formula; space group; case; theory; result
ScTi4TaGa8; C2/m; -1% strain applied along the [001] axis; PBE; "d_max from Ti to its first coordination shell 2.746 angstrom; mean transverse strain ε_trans 0.270 %"
BaAuInAs2; P3m1; +1.5% uniaxial strain along [0001]; MACE-MPA-0 (machine-learned potential); lowest optical phonon frequency at Γ (imaginary shown as negative) 43.49 1/cm